We ran r2SCAN on Hf4CuInC2 (space group P-6m2) and found that its permittivity at 633 nm (ε1) is -1.4 and its permittivity at 633 nm (ε2) is 13.
We ran r2SCAN on CsCdGaF6 (space group #74) and found that its mean Bader basin volume (Cs) is 38.2 Å³, its mean Bader basin volume (Cd) is 14.5 Å³, its mean Bader basin volume (Ga) is 6.3 Å³ and its mean Bader basin volume (F) is 15.2 Å³.